Calculated properties

Compound  Method  Remark  Result
oxygen on Tc_ML/Au(111)  the mean of r2SCAN and BEEF-vdW  -  adsorption energy of atomic oxygen at 1/4 monolayer coverage -4.20 eV; E_ads(O) from 1/4 to 1/2 ML -4.23 eV; adsorption energy of oxygen on increasing the coverage from 1/2 to 1 ML -3.21 eV; out-of-plane O vibration frequency at 1/4 monolayer 393 cm⁻¹; ΔE for exchanging the top two layers in the presence of oxygen 1.4 eV per atom
oxygen chemisorbed on a one-atom-thick platinum overlayer on osmium on the (0001) face of ruthenium at +6 percent strain  PET-MAD (a learned potential)  -  adsorption energy of atomic oxygen at 1/4 monolayer coverage -1.95 eV; E_ads(O) from 1/4 to 1/2 ML -1.45 eV; adsorption energy of oxygen on increasing the coverage from 1/2 to 1 ML -0.516 eV; out-of-plane O vibration frequency at 1/4 monolayer 378 cm⁻¹
oxygen on Mg_ML/Au(111)  PET-MAD (a learned potential)  -  adsorption energy of atomic oxygen at 1/4 monolayer coverage -5.13 eV; E_ads(O) from 1/4 to 1/2 ML -5.11 eV; adsorption energy of oxygen on increasing the coverage from 1/2 to 1 ML -3.63 eV; out-of-plane O vibration frequency at 1/4 monolayer 388 cm⁻¹
Σ19(331) Rh grain boundary with H at interstitial site 2 and Cl at the loose substitutional site  DFT (r2SCAN)  -  segregation energy per point defect -1.40 eV; grain boundary expansion 1.34 Å; specific resistance AR 0.586 fΩ m²
insertion of CFI into the H3C–GeH3 bond  CCSD(T) at the basis limit  -  ΔE‡ for insertion 85.68 kJ/mol; ΔE of reaction -272.25 kJ/mol; singlet–triplet separation of the inserting reagent 119.03 kJ/mol
(11-23) grain boundary in Ru with interstitial O at site 1  PET-MAD (a learned potential, grain ang: 16, relaxed ang: 12)  -  segregation energy per point defect -1.74 eV; grain boundary energy 0.6 J m⁻²; grain boundary expansion 0.421 Å
oxygen chemisorbed on a one-atom-thick rhenium overlayer on nickel on the (111) face of palladium at -3 percent strain  r2SCAN (our DFT code, k points: 12)  may be unconverged  ΔΦ at 1/4 ML -0.11 eV
insertion of AlF into the H3Si–SnH3 bond  ωB97M-V (PySCF)  -  ΔE‡ for insertion 118.04 kJ/mol; ΔE of reaction -48.20 kJ/mol; singlet–triplet separation of the inserting reagent 357.28 kJ/mol
sample 4 of the contact of amorphous Hf0.50Si0.50 on silicon with Si replaced by S at plane 3, site 3 (4 Si neighbours)  a tunnelling model on HSE06 with spin–orbit coupling  -  log base 10 of the area-specific contact resistance in Ω cm² -9.49
atomic oxygen on a +2% strained Pb(111) surface  PET-MAD (a learned potential)  -  adsorption energy of atomic oxygen at 1/4 monolayer coverage -2.42 eV; E_ads(O) from 1/4 to 1/2 ML -2.53 eV; adsorption energy of oxygen on increasing the coverage from 1/2 to 1 ML -2.70 eV; out-of-plane O vibration frequency at 1/4 monolayer 266 cm⁻¹
Si0.5Ge0.5 contacted by amorphous Ti0.50(Si,Ge)0.50 (wide sample 3) with the Si atom at site 3 of plane 5 (first neighbours: 1 Ge, 3 Si) replaced by P  HSE06 with spin–orbit coupling  -  impurity segregation energy from the bulk -0.823 eV; change in electron Schottky barrier height -0.457 eV
ruthenium (0001) surface with adsorbed O from an O2 exposure of 1000 × 10⁻⁶ Torr·s at 250 K  the mean of r2SCAN and BEEF-vdW  -  adsorption energy E_ads of the final O adatoms -1.43 eV; mean ΔE_ads per adsorbed O atom -2.29 eV
O/Mo(1 ML)/Pt(111) (ε = +7%)  the mean of r2SCAN and BEEF-vdW  -  adsorption energy of atomic oxygen at 1/4 monolayer coverage -4.75 eV; E_ads(O) from 1/4 to 1/2 ML -4.55 eV; adsorption energy of oxygen on increasing the coverage from 1/2 to 1 ML -3.94 eV; ΔΦ at 1/4 ML -0.15 eV; out-of-plane O vibration frequency at 1/4 monolayer 465 cm⁻¹; ΔE for exchanging the top two layers in the presence of oxygen 0.55 eV per atom
phosphorus replacing silicon at site 1 (surrounded by 1 Ti and 4 Si) in atomic plane 2 of sample 11 of an amorphous Ti0.50Si0.50 contact on silicon  DFT (r2SCAN)  -  volume increase due to the dopant -0.282 Å3; energy retained once the dopant has been removed 0.00 eV; absolute residual volume change after dopant removal 0.0029 Å3
a Σ5(310) grain boundary in Mo with C in hole 1 and C in hole 2 and C for its tight atom  PET-MAD (a learned potential)  -  segregation energy per point defect -1.12 eV; grain boundary expansion 1.29 Å
Si hopping along Si⁰-Ge(for Si²⁺)-O at a Si(110)/SiO2 interface, model D (entry 25: Si-Si 2.35 Å, Si-O-Si 134°)  hybrid DFT (HSE06)  -  E_form vs. the atom in crystalline Si 2.68 eV; ΔE of the hop -0.0694 eV
oxygen on a monolayer of Al on Pt(111) at -0.5% strain  PET-MAD (a learned potential)  -  adsorption energy of atomic oxygen at 1/4 monolayer coverage -5.45 eV; E_ads(O) from 1/4 to 1/2 ML -6.08 eV; adsorption energy of oxygen on increasing the coverage from 1/2 to 1 ML -6.59 eV; out-of-plane O vibration frequency at 1/4 monolayer 468 cm⁻¹
Ir Σ27(115) GB with interstitial B at site 1 and with S and Si substituting for Ir at the expanded and compressed sites respectively  DFT (r2SCAN)  -  segregation energy per point defect -1.67 eV; grain boundary energy -0.419 J m⁻²; grain boundary expansion 1.24 Å; specific resistance AR 1.009 fΩ m²
elementary Pb diffusion step along Si(+1)–O–Si(+4) at crossing 28 (150° Si–O–Si angle) of the +6.0%-strained model A Si(110)–SiO2 boundary  PET-MAD (a learned potential)  -  E_form vs. the atom in crystalline Si -0.171 eV; ΔE of the hop 1.38 eV
antimony jump along the 142° Si(II)–O–Si(II) linkage (no. 14) in Si(001)/SiO2 interface model A at a strain of -1.4%  PET-MAD (a learned potential)  -  E_form vs. the atom in crystalline Si 2.98 eV; E_m 0.313 eV
Σ17(410) grain boundary in Cu with S for its roomy atom and its tight atom taken out  PET-MAD (a learned potential)  -  segregation energy per point defect -0.949 eV; grain boundary expansion 1.02 Å
a Σ3(111) grain boundary in Cu with O in hole 1 and its roomy atom taken out and its tight atom taken out, in a 3-fold cell  PET-MAD (a learned potential)  -  segregation energy per point defect -0.518 eV; grain boundary energy 0.813 J m⁻²; grain boundary expansion 1.85 Å
Si hopping along Si⁰-Si²⁺-O at a Si(001)/SiO2 interface, model B (entry 46: Si-Si 2.34 Å, Si-O-Si 150°) at +6.0% strain  PET-MAD (a learned potential)  -  E_form vs. the atom in crystalline Si 3.20 eV; ΔE of the hop -0.0283 eV
antimony hopping from O-site CH2 via Si⁴⁺ to O, around site 27 (Si-O-Si angles 148° and 131°) in model D of the Si(111)/SiO2 interface  PET-MAD (a learned potential)  -  E_form vs. the atom in crystalline Si 3.78 eV; ΔE of the hop 1.14 eV
Si(001)/SiO2 interface model A, Si migration path NH-Si(4+)-O (one O replaced by NH, around #28, Si-O-Si 148 and 148 deg)  hybrid DFT (HSE06)  -  ΔE of the hop -0.563 eV; E_m 0.724 eV
boron replacing silicon at site 4 (surrounded by 3 Ti and 3 Si) in atomic plane 2 of sample 14 of an amorphous Ti0.50Si0.50 contact on silicon  HSE06 with spin–orbit coupling  -  impurity segregation energy from the bulk -0.748 eV; change in electron Schottky barrier height 0.216 eV
arsenic impurity occupying silicon site 1 in plane 5, surrounded by 4 Si, at an amorphous Ti0.50Si0.50 contact on silicon (wide sample 1)  r2SCAN (VASP, relaxed)  -  impurity segregation energy from the bulk -0.291 eV; change in electron Schottky barrier height -0.361 eV; volume increase due to the dopant -0.195 Å3
oxygen on Zr(0001), after 3 L of O2 at 300 K  kinetic Monte Carlo on PET-MAD (a learned potential)  -  θ_O 0.66 ML
oxygen migrating by the Si²⁺–Si³⁺–O pathway in model B of the Si(001)–SiO2 boundary (entry 15, 2.32 Å Si–Si bond, 138° Si–O–Si angle)  PET-MAD (a learned potential)  -  ΔE of the hop 6.92 eV; E_m 7.26 eV
insertion of AlCl into the H3Si–OH bond  ωB97M-V (PySCF)  -  complex binding energy 29.88 kJ/mol; ΔE‡ for insertion 47.19 kJ/mol; ΔE of reaction -105.71 kJ/mol
(HO)3Si-OSiH3 molecule  OrbMol (a learned potential, on PBE0 structures)  -  Si-O bond energy 6.116 eV; energy change on reaction with one fluorine atom -0.756 eV
gallium replacing silicon at site 2 (surrounded by 2 Ti and 2 Si) in atomic plane 1 of sample 10 of an amorphous Ti0.50Si0.50 contact on silicon  r2SCAN (VASP, relaxed)  -  impurity segregation energy from the bulk -1.06 eV; change in electron Schottky barrier height 0.158 eV; volume increase due to the dopant 1.46 Å3